r2SCAN + SOC gives conduction electrons in chalcopyrite CuBSe2 (#122) a maximum S²σ/τ at 300 K of 11 ×10¹⁰ W/(m K² s), a maximum S²σ/τ at 600 K of 37 ×10¹⁰ W/(m K² s) and a maximum S²σ/τ at 900 K of 72 ×10¹⁰ W/(m K² s).

r2SCAN + SOC gives holes in TlAlO2 (Fd-3m) a maximum S²σ/τ at 300 K of 36 ×10¹⁰ W/(m K² s), a maximum S²σ/τ at 600 K of 56 ×10¹⁰ W/(m K² s) and a maximum S²σ/τ at 900 K of 65 ×10¹⁰ W/(m K² s).

HSE06 + SOC gives conduction electrons in ZnZrS3O12 (#161) a maximum S²σ/τ at 300 K of 8.1 ×10¹⁰ W/(m K² s), a maximum S²σ/τ at 600 K of 7.1 ×10¹⁰ W/(m K² s) and a maximum S²σ/τ at 900 K of 6.3 ×10¹⁰ W/(m K² s).

r2SCAN + SOC predicts that electrons in Ge2TeSe (R3m) (remark: The undoped crystal's own electrons and holes change the coefficient by 10 μV/K or more up to 10¹⁸ per cm³ at 300 K, up to 10¹⁹ at 600 K and up to 10²⁰ at 900 K, and the second set's often at heavier doping and lower temperature too. Those values hang on the gap, and on giving electrons and holes the same relaxation time. r2SCAN usually makes a gap too narrow. HSE06 gives these bands a gap of 0.30 eV) has a maximum S²σ/τ at 300 K of 14 ×10¹⁰ W/(m K² s), a maximum S²σ/τ at 600 K of 40 ×10¹⁰ W/(m K² s) and a maximum S²σ/τ at 900 K of 75 ×10¹⁰ W/(m K² s).

HSE06 + SOC predicts that holes in YN (P63/mmc) has a maximum PF/τ at 300 K with a Seebeck coefficient of at least 100 μV/K in magnitude of 4.4 ×10¹⁰ W/(m K² s) and a maximum PF/τ at 600 K with a Seebeck coefficient of at least 100 μV/K in magnitude of 17 ×10¹⁰ W/(m K² s).

HSE06 + SOC gives mobile holes (h⁺) in Ta2ZnN4 (#227) a maximum PF/τ at 300 K with a Seebeck coefficient of at least 100 μV/K in magnitude of 7.2 ×10¹⁰ W/(m K² s).

r2SCAN + SOC gives electrons in YO(OH) (P21/m) a maximum PF/τ at 300 K with a Seebeck coefficient of at least 100 μV/K in magnitude of 3.0 ×10¹⁰ W/(m K² s) and a maximum PF/τ at 600 K with a Seebeck coefficient of at least 100 μV/K in magnitude of 9.3 ×10¹⁰ W/(m K² s).

HSE06 + SOC predicts that mobile holes (h⁺) in SnNS (#14) has a maximum S²σ/τ at 300 K of 25 ×10¹⁰ W/(m K² s), a maximum S²σ/τ at 600 K of 47 ×10¹⁰ W/(m K² s) and a maximum S²σ/τ at 900 K of 66 ×10¹⁰ W/(m K² s).

r2SCAN + SOC predicts that conduction electrons in In3AsP2 (#9) has a maximum S²σ/τ at 300 K of 0.90 ×10¹⁰ W/(m K² s), a maximum S²σ/τ at 600 K of 2.5 ×10¹⁰ W/(m K² s) and a maximum S²σ/τ at 900 K of 4.7 ×10¹⁰ W/(m K² s).

HSE06 + SOC gives mobile holes (h⁺) in Ta4Sr5O15 (#164) a maximum S²σ/τ at 300 K of 4.5 ×10¹⁰ W/(m K² s), a maximum S²σ/τ at 600 K of 9.5 ×10¹⁰ W/(m K² s) and a maximum S²σ/τ at 900 K of 18 ×10¹⁰ W/(m K² s).

HSE06 + SOC gives conduction electrons in LiYC2N4 (#60) a maximum S²σ/τ at 300 K of 20 ×10¹⁰ W/(m K² s), a maximum S²σ/τ at 600 K of 41 ×10¹⁰ W/(m K² s) and a maximum S²σ/τ at 900 K of 50 ×10¹⁰ W/(m K² s).

HSE06 + SOC predicts that mobile holes (h⁺) in alpha-bismuth oxide has a maximum S²σ/τ at 300 K of 8.0 ×10¹⁰ W/(m K² s), a maximum S²σ/τ at 600 K of 20 ×10¹⁰ W/(m K² s) and a maximum S²σ/τ at 900 K of 28 ×10¹⁰ W/(m K² s).

HSE06 + SOC gives conduction electrons in CdCu2GeTe2S2 (#5) a maximum PF/τ at 300 K with a Seebeck coefficient of at least 100 μV/K in magnitude of 1.4 ×10¹⁰ W/(m K² s) and a maximum PF/τ at 600 K with a Seebeck coefficient of at least 100 μV/K in magnitude of 13 ×10¹⁰ W/(m K² s).

r2SCAN + SOC gives mobile holes (h⁺) in I-copper tungsten selenide (remark: The undoped crystal's own electrons and holes change the coefficient by 10 μV/K or more up to 10¹⁸ per cm³ at 900 K, and the second set's often at heavier doping and lower temperature too. Those values hang on the gap, and on giving electrons and holes the same relaxation time. r2SCAN usually makes a gap too narrow. HSE06 gives these bands a gap of 1.89 eV) a maximum S²σ/τ at 300 K of 14 ×10¹⁰ W/(m K² s), a maximum S²σ/τ at 600 K of 33 ×10¹⁰ W/(m K² s) and a maximum S²σ/τ at 900 K of 48 ×10¹⁰ W/(m K² s).

HSE06 + SOC predicts that mobile holes (h⁺) in CuGe2P3 (#9) has a maximum PF/τ at 300 K with a Seebeck coefficient of at least 100 μV/K in magnitude of 7.5 ×10¹⁰ W/(m K² s).

HSE06 + SOC gives mobile holes (h⁺) in Bi2OS2 (#36) a maximum S²σ/τ at 300 K of 6.5 ×10¹⁰ W/(m K² s), a maximum S²σ/τ at 600 K of 17 ×10¹⁰ W/(m K² s) and a maximum S²σ/τ at 900 K of 26 ×10¹⁰ W/(m K² s).

HSE06 + SOC predicts that conduction electrons in alpha-molybdenum ditelluride has a maximum PF/τ at 300 K with a Seebeck coefficient of at least 100 μV/K in magnitude of 23 ×10¹⁰ W/(m K² s).

r2SCAN + SOC gives mobile holes (h⁺) in barium calcium tungstate (#225) a maximum S²σ/τ at 300 K of 34 ×10¹⁰ W/(m K² s), a maximum S²σ/τ at 600 K of 55 ×10¹⁰ W/(m K² s) and a maximum S²σ/τ at 900 K of 62 ×10¹⁰ W/(m K² s).

r2SCAN + SOC predicts that mobile holes (h⁺) in calcium dialuminate (#15) (remark: The holes are so heavy that they may hop rather than move in bands, which the calculation assumes) has a maximum S²σ/τ at 300 K of 12 ×10¹⁰ W/(m K² s), a maximum S²σ/τ at 600 K of 11 ×10¹⁰ W/(m K² s) and a maximum S²σ/τ at 900 K of 10 ×10¹⁰ W/(m K² s).

HSE06 + SOC predicts that mobile holes (h⁺) in AlBeB (#216) has a maximum S²σ/τ at 300 K of 18 ×10¹⁰ W/(m K² s), a maximum S²σ/τ at 600 K of 44 ×10¹⁰ W/(m K² s) and a maximum S²σ/τ at 900 K of 73 ×10¹⁰ W/(m K² s).

HSE06 + SOC predicts that conduction electrons in Bi6SeO12 (#148) has a maximum S²σ/τ at 300 K of 11 ×10¹⁰ W/(m K² s), a maximum S²σ/τ at 600 K of 20 ×10¹⁰ W/(m K² s) and a maximum S²σ/τ at 900 K of 24 ×10¹⁰ W/(m K² s).

HSE06 + SOC predicts that electrons in R-Nb2O5 (C2/m) has a maximum PF/τ at 600 K with a Seebeck coefficient of at least 100 μV/K in magnitude of 13 ×10¹⁰ W/(m K² s).

r2SCAN + SOC gives mobile holes (h⁺) in AlCuLa2S5 (#36) a maximum S²σ/τ at 300 K of 5.1 ×10¹⁰ W/(m K² s), a maximum S²σ/τ at 600 K of 16 ×10¹⁰ W/(m K² s) and a maximum S²σ/τ at 900 K of 26 ×10¹⁰ W/(m K² s).

r2SCAN + SOC predicts that mobile holes (h⁺) in ZnCa2F6 (#14) (remark: The holes are so heavy that they may hop rather than move in bands, which the calculation assumes) has a maximum S²σ/τ at 300 K of 2.4 ×10¹⁰ W/(m K² s), a maximum S²σ/τ at 600 K of 1.6 ×10¹⁰ W/(m K² s) and a maximum S²σ/τ at 900 K of 1.7 ×10¹⁰ W/(m K² s).